DFT results

Q: What does PBEsol on HSE06 geometries give for Mo on Ge's site in diamond-cubic Ge (Fd-3m) (at the measured lattice, charge 0, spin 1, about Td symmetry, nucleus: Mo with 4 Ge at 2.48 to 2.49 Å, part of the defect and with the most spin) (remark: transition-metal guests' couplings missed their lab check; the orbital term is left out, and may be large)?
A: The A_iso(⁹⁵Mo) is 18.2 MHz and the molybdenum-95 axial hyperfine coupling b (A∥ = a + 2b) is 0.00 MHz.

Q: What does DD-PBE0 on HSE06 geometries give for a Mo-for-Al substitution in corundum (alumina) (charge +1, spin 1, about C1 symmetry, nucleus: Mo with 6 O at 1.94 to 2.05 Å, part of the defect and with the most spin) (remark: transition-metal guests' couplings missed their lab check; the orbital term is left out, and may be large)?
A: The A_iso(⁹⁵Mo) is 99.3 MHz and the molybdenum-95 axial hyperfine coupling b (A∥ = a + 2b) is -13.5 MHz.

Task: estimate the DD-PBE0 on HSE06 geometries result for a substitutional Mo impurity in cubic diamond (carbon) (charge 0, spin 1, about Td symmetry, nucleus: Mo with 12 C at 1.86 to 2.59 Å, part of the defect and with the most spin) (remark: transition-metal guests' couplings missed their lab check; the orbital term is left out, and may be large).
Answer: A_iso(⁹⁵Mo) 45.3 MHz and molybdenum-95 axial hyperfine coupling b (A∥ = a + 2b) 0.00 MHz